According to DFT-HSE06, substitutional Os on the Si site (OsSi) in β-N$_4$Si$_3$ (lowest formation energy configuration for each q) (remark: the supercell may bias an open shell's anisotropy; not checked against measurements) has a transition level above the valence band top at a hydrostatic volume change of -1.5% (0/-1) of 3.457 eV, a transition level above the valence band top at a hydrostatic volume change of +1.5% (0/-1) of 3.415 eV, a transition level above the valence band top at -2% biaxial strain in the (001) plane (0/-1) of 3.558 eV, a transition level above the valence band top at +2% biaxial strain in the (001) plane (0/-1) of 3.308 eV, a transition level above the valence band top at -1% strain under uniaxial stress along [100] in the most favourable orientation (0/-1) of 3.429 eV and a transition level above the valence band top at +1% strain under uniaxial stress along [100] in the most favourable orientation (0/-1) of 3.345 eV.
At the DFT-HSE06 level, Zr in an interstitial position (Zr$_\text{i}$) in diamond cubic Si [Fd-3m] (lowest formation energy configuration for each q) (remark: the spin is unsure) shows a transition level above the valence band top at a hydrostatic volume change of -1.5% (+2/+1) of 0.247 eV, a transition level above the valence band top at a hydrostatic volume change of +1.5% (+2/+1) of 0.287 eV, a transition level above the valence band top at -2% biaxial strain in the (001) plane in the most favourable orientation (+2/+1) of 0.161 eV, a transition level above the valence band top at +2% biaxial strain in the (001) plane in the most favourable orientation (+2/+1) of 0.151 eV, a transition level above the valence band top at -1% strain under uniaxial stress along [110] in the most favourable orientation (+2/+1) of 0.191 eV and a transition level above the valence band top at +1% strain under uniaxial stress along [110] in the most favourable orientation (+2/+1) of 0.242 eV.
According to DFT-HSE06, Be on C's site in C [Fd-3m] (in its lowest form at each charge) has a transition level above the valence band top at a hydrostatic volume change of -1.5% (-1/-2) of 2.256 eV, a transition level above the valence band top at a hydrostatic volume change of +1.5% (-1/-2) of 2.261 eV, a transition level above the valence band top at -2% biaxial strain in the (001) plane in the most favourable orientation (-1/-2) of 2.184 eV, a transition level above the valence band top at +2% biaxial strain in the (001) plane in the most favourable orientation (-1/-2) of 2.059 eV, a transition level above the valence band top at -1% strain under uniaxial stress along [110] in the most favourable orientation (-1/-2) of 2.246 eV and a transition level above the valence band top at +1% strain under uniaxial stress along [110] in the most favourable orientation (-1/-2) of 2.223 eV.
At the DFT-HSE06 level, the vacancy–F complex (VMg–FO) in rock-salt MgO (lowest formation energy configuration for each q) (remark: the supercell may bias an open shell's anisotropy; not checked against measurements) shows a transition level above the valence band top at a hydrostatic volume change of -1.5% (+1/0) of 0.288 eV, a transition level above the valence band top at a hydrostatic volume change of +1.5% (+1/0) of 0.308 eV, a transition level above the valence band top at -2% biaxial strain in the (001) plane in the most favourable orientation (+1/0) of 0.202 eV, a transition level above the valence band top at +2% biaxial strain in the (001) plane in the most favourable orientation (+1/0) of 0.248 eV, a transition level above the valence band top at -1% strain under uniaxial stress along [110] in the most favourable orientation (+1/0) of 0.258 eV and a transition level above the valence band top at +1% strain under uniaxial stress along [110] in the most favourable orientation (+1/0) of 0.253 eV.
At the DFT-HSE06 level, the H–H complex (H$_\text{i}$–H$_\text{i}$) in ferroelectric orthorhombic HfO$_2$ (lowest formation energy configuration for each q) (remark: the pair may not be bound; not checked against measurements) shows a transition level above the valence band top at a hydrostatic volume change of -1.5% (+2/0) of 3.845 eV, a transition level above the valence band top at a hydrostatic volume change of +1.5% (+2/0) of 3.819 eV, a transition level above the valence band top at -2% biaxial strain in the (001) plane (+2/0) of 3.859 eV, a transition level above the valence band top at +2% biaxial strain in the (001) plane (+2/0) of 3.777 eV, a transition level above the valence band top at -1% strain under uniaxial stress along [100] (+2/0) of 3.808 eV and a transition level above the valence band top at +1% strain under uniaxial stress along [100] (+2/0) of 3.844 eV.
According to DFT-HSE06, the vacancy–Hf complex (VAl–HfAl) in wurtzite AlN (lowest formation energy configuration for each q) (remark: not checked against measurements) has a transition level above the valence band top at a hydrostatic volume change of -1.5% (0/-1) of 1.992 eV, a transition level above the valence band top at a hydrostatic volume change of +1.5% (0/-1) of 1.996 eV, a transition level above the valence band top at -2% biaxial strain in the (001) plane (0/-1) of 2.246 eV, a transition level above the valence band top at +2% biaxial strain in the (001) plane (0/-1) of 1.755 eV, a transition level above the valence band top at -1% strain under uniaxial stress along [100] in the most favourable orientation (0/-1) of 2.033 eV and a transition level above the valence band top at +1% strain under uniaxial stress along [100] in the most favourable orientation (0/-1) of 1.948 eV.
According to DFT-HSE06, the vacancy–Cl complex (VC–ClC) in 4H-CSi [P6$_3$mc] (lowest formation energy configuration for each q) (remark: its two charges lie on unlike sites or axes; not checked against measurements) has a transition level above the valence band top at a hydrostatic volume change of -1.5% (+3/+2) of 1.030 eV, a transition level above the valence band top at a hydrostatic volume change of +1.5% (+3/+2) of 1.078 eV, a transition level above the valence band top at -2% biaxial strain in the (001) plane (+3/+2) of 1.291 eV, a transition level above the valence band top at +2% biaxial strain in the (001) plane (+3/+2) of 0.723 eV, a transition level above the valence band top at -1% strain under uniaxial stress along [100] in the most favourable orientation (+3/+2) of 0.931 eV and a transition level above the valence band top at +1% strain under uniaxial stress along [100] in the most favourable orientation (+3/+2) of 0.878 eV.
At the DFT-HSE06 level, substitutional Sb on the Hf site (SbHf) in HfO$_4$Si [I4$_1$/amd] (lowest formation energy configuration for each q) (remark: not checked against measurements) shows a transition level above the valence band top at a hydrostatic volume change of -1.5% (+1/-1) of 3.378 eV, a transition level above the valence band top at a hydrostatic volume change of +1.5% (+1/-1) of 3.031 eV, a transition level above the valence band top at -2% biaxial strain in the (001) plane (+1/-1) of 3.562 eV, a transition level above the valence band top at +2% biaxial strain in the (001) plane (+1/-1) of 2.878 eV, a transition level above the valence band top at -1% strain under uniaxial stress along [100] (+1/-1) of 3.285 eV and a transition level above the valence band top at +1% strain under uniaxial stress along [100] (+1/-1) of 3.123 eV.
According to DFT-HSE06, F on O's site next to N on O's site in alpha-Al2O3 [R-3c] (in its lowest form at each charge) (remark: the pair may not be bound; the supercell may bias an open shell's anisotropy; its two charges lie on unlike sites or axes; not checked against measurements) has a transition level above the valence band top at a hydrostatic volume change of -1.5% (+2/+1) of 0.904 eV, a transition level above the valence band top at a hydrostatic volume change of +1.5% (+2/+1) of 1.011 eV, a transition level above the valence band top at -2% biaxial strain in the (001) plane (+2/+1) of 0.709 eV, a transition level above the valence band top at +2% biaxial strain in the (001) plane (+2/+1) of 0.997 eV, a transition level above the valence band top at -1% strain under uniaxial stress along [100] in the most favourable orientation (+2/+1) of 0.904 eV and a transition level above the valence band top at +1% strain under uniaxial stress along [100] in the most favourable orientation (+2/+1) of 0.925 eV.
According to DFT-HSE06, Re on Ga's site in β-Ga2O3 [C2/m] (in its lowest form at each charge) (remark: the supercell may bias an open shell's anisotropy; not checked against measurements) has a transition level above the valence band top at a hydrostatic volume change of -1.5% (+2/+1) of 1.790 eV, a transition level above the valence band top at a hydrostatic volume change of +1.5% (+2/+1) of 1.783 eV, a transition level above the valence band top at -2% biaxial strain in the (001) plane (+2/+1) of 1.833 eV, a transition level above the valence band top at +2% biaxial strain in the (001) plane (+2/+1) of 1.666 eV, a transition level above the valence band top at -1% strain under uniaxial stress along [100] (+2/+1) of 1.807 eV and a transition level above the valence band top at +1% strain under uniaxial stress along [100] (+2/+1) of 1.764 eV.
According to DFT-HSE06, the N self-interstitial (N$_\text{i}$) in c-BN (lowest formation energy configuration for each q) (remark: not checked against measurements) has a transition level above the valence band top at a hydrostatic volume change of -1.5% (0/-1) of 3.402 eV, a transition level above the valence band top at a hydrostatic volume change of +1.5% (0/-1) of 3.333 eV, a transition level above the valence band top at -2% biaxial strain in the (001) plane in the most favourable orientation (0/-1) of 3.248 eV, a transition level above the valence band top at +2% biaxial strain in the (001) plane in the most favourable orientation (0/-1) of 3.235 eV, a transition level above the valence band top at -1% strain under uniaxial stress along [110] in the most favourable orientation (0/-1) of 3.313 eV and a transition level above the valence band top at +1% strain under uniaxial stress along [110] in the most favourable orientation (0/-1) of 3.333 eV.
According to DFT-HSE06, W on In's site in InGaZnO4 [P2/m] (with its cations ordered, in its lowest form at each charge) (remark: a doubtful state; the supercell may bias an open shell's anisotropy; its two charges lie on unlike sites or axes; not checked against measurements) has a transition level above the valence band top at a hydrostatic volume change of -1.5% (+3/+2) of 1.955 eV, a transition level above the valence band top at a hydrostatic volume change of +1.5% (+3/+2) of 2.212 eV, a transition level above the valence band top at -2% biaxial strain in the (001) plane (+3/+2) of 2.320 eV, a transition level above the valence band top at +2% biaxial strain in the (001) plane (+3/+2) of 2.036 eV, a transition level above the valence band top at -1% strain under uniaxial stress along [100] (+3/+2) of 2.056 eV and a transition level above the valence band top at +1% strain under uniaxial stress along [100] (+3/+2) of 2.112 eV.
According to DFT-HSE06, substitutional S on the Si site (SSi) in zinc-blende Si$_{0.5}$Ge$_{0.5}$ (ordered phase of the alloy, minimum-energy defect configuration at each q) (remark: not checked against measurements) has a transition level above the valence band top at a hydrostatic volume change of -1.5% (+2/+1) of 0.386 eV, a transition level above the valence band top at a hydrostatic volume change of +1.5% (+2/+1) of 0.389 eV, a transition level above the valence band top at -2% biaxial strain in the (001) plane (+2/+1) of 0.273 eV, a transition level above the valence band top at +2% biaxial strain in the (001) plane (+2/+1) of 0.206 eV, a transition level above the valence band top at -1% strain under uniaxial stress along [110] (+2/+1) of 0.311 eV and a transition level above the valence band top at +1% strain under uniaxial stress along [110] (+2/+1) of 0.340 eV.
According to DFT-HSE06, interstitial H next to interstitial O in HfZrO4 [Pc] (an ordered alloy, in its lowest form at each charge) (remark: not checked against measurements) has a transition level above the valence band top at a hydrostatic volume change of -1.5% (+1/-1) of 2.000 eV, a transition level above the valence band top at a hydrostatic volume change of +1.5% (+1/-1) of 1.984 eV, a transition level above the valence band top at -2% biaxial strain in the (001) plane (+1/-1) of 1.983 eV, a transition level above the valence band top at +2% biaxial strain in the (001) plane (+1/-1) of 1.959 eV, a transition level above the valence band top at -1% strain under uniaxial stress along [100] (+1/-1) of 1.973 eV and a transition level above the valence band top at +1% strain under uniaxial stress along [100] (+1/-1) of 1.998 eV.
At the DFT-HSE06 level, the vacancy–N complex (VO–NO) in cassiterite (O$_2$Sn) (lowest formation energy configuration for each q) (remark: the supercell may bias an open shell's anisotropy; not checked against measurements) shows a transition level above the valence band top at a hydrostatic volume change of -1.5% (+2/+1) of 1.375 eV, a transition level above the valence band top at a hydrostatic volume change of +1.5% (+2/+1) of 1.409 eV, a transition level above the valence band top at -2% biaxial strain in the (001) plane (+2/+1) of 1.417 eV, a transition level above the valence band top at +2% biaxial strain in the (001) plane (+2/+1) of 1.367 eV, a transition level above the valence band top at -1% strain under uniaxial stress along [100] (+2/+1) of 1.397 eV and a transition level above the valence band top at +1% strain under uniaxial stress along [100] (+2/+1) of 1.392 eV.
At the DFT-HSE06 level, a vacancy of Ca next to a vacancy of F in CaF2 [Fm-3m] (in its lowest form at each charge) (remark: the supercell may bias an open shell's anisotropy; not checked against measurements) shows a transition level above the valence band top at a hydrostatic volume change of -1.5% (-1/-2) of 8.968 eV, a transition level above the valence band top at a hydrostatic volume change of +1.5% (-1/-2) of 8.840 eV, a transition level above the valence band top at -2% biaxial strain in the (001) plane in the most favourable orientation (-1/-2) of 8.975 eV, a transition level above the valence band top at +2% biaxial strain in the (001) plane in the most favourable orientation (-1/-2) of 8.669 eV, a transition level above the valence band top at -1% strain under uniaxial stress along [110] in the most favourable orientation (-1/-2) of 8.917 eV and a transition level above the valence band top at +1% strain under uniaxial stress along [110] in the most favourable orientation (-1/-2) of 8.877 eV.